Simulation summary

Task: estimate the HSE06 ΔSCF on r2SCAN geometries result for a complex of substitutional Au and H in an interstitial position in diamond cubic silicon [No. 227] (charge -2, atom: Au with 1 H at 1.62 Å and 4 Si at 2.37 to 2.40 Å, part of the defect) (remark: such values missed their lab check, which had only other elements; the reference defect: the ground state's spin is unsure; one k-point can split like atoms by about 0.3 eV; the frozen core may make Au's shifts too large).
Answer: core-level Au 4f binding-energy shift (relative to Au on Si's site at charge -1) -0.05 eV

Q: What does r2SCAN ΔSCF give for interstitial Au in monoclinic HfO2 [P21/c] (charge +1, atom: Au with 6 O at 2.07 to 2.60 Å and 4 Hf at 2.65 to 2.83 Å, part of the defect) (remark: such values missed their lab check, which had only other elements; the frozen core may make Au's shifts too large)?
A: The core-level Au 4f binding-energy shift (relative to Au on Hf's site at charge -3) is 1.78 eV, the initial-state part of the Au 4f shift (relative to Au on Hf's site at charge -3) is 1.85 eV and the final-state (screening) part of the Au 4f shift (relative to Au on Hf's site at charge -3) is -0.07 eV.